yttrium bismuth oxide YBiO3 (R3c) by r2SCAN+rVV10 => total magnetic moment per atom 0.0 μB/atom
NaCN2H (Pbcm) by r2SCAN+rVV10 => total magnetic moment per atom 0.0 μB/atom
copper magnesium oxide CuMg3O4 (I4/mmm) by r2SCAN (remark: the magnetic order is undecided) => total magnetic moment per atom 0.1 μB/atom
potassium copper arsenide K3Cu3As2 (R-3m) by r2SCAN+rVV10 => total magnetic moment per atom 0.0 μB/atom
Li4Fe3Ti3Sb2O16 (P1) by r2SCAN+U => total magnetic moment per atom 0.0 μB/atom
strontium hafnium oxide Sr6HfO8 (Fm-3m) by r2SCAN+rVV10 => total magnetic moment per atom 0.0 μB/atom
NaV2O4 (Pmmn) by r2SCAN+U (remark: the magnetic order is undecided) => total magnetic moment per atom 0.4 μB/atom
Ruddlesden–Popper Sr3Ti2O7 by r2SCAN+rVV10 => total magnetic moment per atom 0.0 μB/atom
intermetallic YHgIn (P63mc) by r2SCAN => total magnetic moment per atom 0.0 μB/atom
Hf3V2Ga6 (Pmmn) by r2SCAN => total magnetic moment per atom 0.0 μB/atom
copper technetium iodide Cu2TcI6 (R-3) by r2SCAN => total magnetic moment per atom 0.0 μB/atom
fcc Co by r2SCAN => total magnetic moment per atom 1.8 μB/atom [observed: saturation moment per atom 1.751 μB (β)]
calcium ruthenium boride CaRu3B2 (P6/mmm) by r2SCAN (remark: the magnetic order is undecided) => total magnetic moment per atom 0.3 μB/atom
LiCaBr3 (P21/m) by r2SCAN+rVV10 => total magnetic moment per atom 0.0 μB/atom
intermetallic Gd2IrHg (P4/mmm) by r2SCAN+rVV10 => total magnetic moment per atom 3.6 μB/atom
β-CrAsO4 by r2SCAN+U (remark: the magnetic order is undecided) => total magnetic moment per atom 0.5 μB/atom
BaMg3TiN4 (P-1) by r2SCAN => total magnetic moment per atom 0.0 μB/atom
barium titanium oxide BaTi6O13 (P-1) by r2SCAN+U => total magnetic moment per atom 0.0 μB/atom
La4AuIn12 (Im-3m) by r2SCAN => total magnetic moment per atom 0.0 μB/atom
cubic BAs by PBEsol => total magnetic moment per atom 0.0 μB/atom
Ba3Fe2O6 (I4/mmm) by r2SCAN+U => total magnetic moment per atom 0.0 μB/atom
popovite (Cu5O2(AsO4)2) by r2SCAN+U => total magnetic moment per atom 0.0 μB/atom
yttrium cobalt gallium carbide YCo2GaC (Cmcm) by PBEsol => total magnetic moment per atom 0.0 μB/atom
potassium lithium arsenide KLi2As (Pmmn) by r2SCAN => total magnetic moment per atom 0.0 μB/atom